Within r²SCAN, ordered Cs3Ta0.5Nb0.5Po4 [P-43m, No. 215] is found to have a directionally averaged hole effective mass (harmonic mean) of 0.960 m₀ and a median optical excitation energy of 4.266 eV.